1. Ba3Al(BO3)3 [R-3]: DFT (r2SCAN) bulk/shear modulus ratio 1.95, longitudinal speed of sound 5.74 km/s, transverse sound velocity 3.17 km/s, average speed of sound 3.53 km/s, Debye temperature θ_D 448 K, minimum lattice contribution to the thermal conductivity 1.2 W/(m·K)
2. SnTaV2O8 [Cmmm, #65]: r2SCAN+U bulk/shear modulus ratio 2.06, longitudinal speed of sound 7.63 km/s, transverse sound velocity 4.14 km/s, average speed of sound 4.62 km/s, Debye temperature θ_D 618 K, minimum lattice contribution to the thermal conductivity 1.8 W/(m·K)
3. Tl4CdI6 [P4/mnc, #128]: r2SCAN+rVV10 bulk/shear modulus ratio 1.85, longitudinal speed of sound 2.17 km/s, transverse sound velocity 1.22 km/s, average speed of sound 1.36 km/s, Debye temperature θ_D 122 K, minimum lattice contribution to the thermal conductivity 0.23 W/(m·K)
4. LaCuZn4 [P-6m2]: DFT (r2SCAN) (remark: metallic, and in good metals electrons carry most of the heat) bulk/shear modulus ratio 2.05, longitudinal speed of sound 4.40 km/s, transverse sound velocity 2.39 km/s, average speed of sound 2.67 km/s, Debye temperature θ_D 307 K, minimum lattice contribution to the thermal conductivity 0.76 W/(m·K)
5. Sc2RuPt [P4/mmm]: DFT (r2SCAN) (remark: metallic, and in good metals electrons carry most of the heat) bulk/shear modulus ratio 2.13, longitudinal speed of sound 5.16 km/s, transverse sound velocity 2.77 km/s, average speed of sound 3.09 km/s, Debye temperature θ_D 359 K, minimum lattice contribution to the thermal conductivity 0.91 W/(m·K)
6. La2Ni2Al3 [C2/m]: DFT (r2SCAN) (remark: metallic, and in good metals electrons carry most of the heat) bulk/shear modulus ratio 2.02, longitudinal speed of sound 4.90 km/s, transverse sound velocity 2.68 km/s, average speed of sound 2.98 km/s, Debye temperature θ_D 328 K, minimum lattice contribution to the thermal conductivity 0.78 W/(m·K)
7. EuPtGe3 [I4mm, #107]: DFT (r2SCAN) (remark: metallic, and in good metals electrons carry most of the heat) bulk/shear modulus ratio 2.54, longitudinal speed of sound 3.93 km/s, transverse sound velocity 2.00 km/s, average speed of sound 2.24 km/s, Debye temperature θ_D 245 K, minimum lattice contribution to the thermal conductivity 0.60 W/(m·K)
8. Sc3Ga3Al2 [Cmcm, #63]: DFT (r2SCAN) (remark: metallic, and in good metals electrons carry most of the heat) bulk/shear modulus ratio 1.70, longitudinal speed of sound 5.97 km/s, transverse sound velocity 3.43 km/s, average speed of sound 3.81 km/s, Debye temperature θ_D 428 K, minimum lattice contribution to the thermal conductivity 1.0 W/(m·K)
9. CaPtIn [Pnma, #62]: DFT (r2SCAN) (remark: metallic, and in good metals electrons carry most of the heat) bulk/shear modulus ratio 2.87, longitudinal speed of sound 3.72 km/s, transverse sound velocity 1.81 km/s, average speed of sound 2.04 km/s, Debye temperature θ_D 215 K, minimum lattice contribution to the thermal conductivity 0.51 W/(m·K)
10. Sr3MgIn [Cmcm, #63]: DFT (r2SCAN) (remark: metallic, and in good metals electrons carry most of the heat) bulk/shear modulus ratio 1.42, longitudinal speed of sound 3.40 km/s, transverse sound velocity 2.05 km/s, average speed of sound 2.26 km/s, Debye temperature θ_D 199 K, minimum lattice contribution to the thermal conductivity 0.36 W/(m·K)
11. Ti2VZn [P4/mmm, #123]: DFT (r2SCAN) (remark: metallic, and in good metals electrons carry most of the heat) bulk/shear modulus ratio 2.30, longitudinal speed of sound 5.83 km/s, transverse sound velocity 3.06 km/s, average speed of sound 3.42 km/s, Debye temperature θ_D 407 K, minimum lattice contribution to the thermal conductivity 1.1 W/(m·K)
12. NH4In(C2O4)2·2H2O [P6222]: r2SCAN+rVV10 bulk/shear modulus ratio 4.52, longitudinal speed of sound 5.21 km/s, transverse sound velocity 2.15 km/s, average speed of sound 2.44 km/s, Debye temperature θ_D 326 K, minimum lattice contribution to the thermal conductivity 1.1 W/(m·K)
13. Ca4Au5In [P4/mmm, #123]: DFT (r2SCAN) (remark: metallic, and in good metals electrons carry most of the heat) bulk/shear modulus ratio 3.55, longitudinal speed of sound 2.95 km/s, transverse sound velocity 1.34 km/s, average speed of sound 1.51 km/s, Debye temperature θ_D 158 K, minimum lattice contribution to the thermal conductivity 0.39 W/(m·K)
14. CaMg8Cu4 [I4/mmm, #139]: DFT (r2SCAN) (remark: metallic, and in good metals electrons carry most of the heat) bulk/shear modulus ratio 2.12, longitudinal speed of sound 5.20 km/s, transverse sound velocity 2.80 km/s, average speed of sound 3.12 km/s, Debye temperature θ_D 350 K, minimum lattice contribution to the thermal conductivity 0.85 W/(m·K)
15. SrCa2(PO4)2 [R-3m, #166]: DFT (r2SCAN) bulk/shear modulus ratio 2.33, longitudinal speed of sound 6.57 km/s, transverse sound velocity 3.43 km/s, average speed of sound 3.84 km/s, Debye temperature θ_D 503 K, minimum lattice contribution to the thermal conductivity 1.4 W/(m·K)
16. La2CoSn2 [C2/m]: DFT (r2SCAN) (remark: metallic, and in good metals electrons carry most of the heat) bulk/shear modulus ratio 1.57, longitudinal speed of sound 3.62 km/s, transverse sound velocity 2.13 km/s, average speed of sound 2.36 km/s, Debye temperature θ_D 233 K, minimum lattice contribution to the thermal conductivity 0.48 W/(m·K)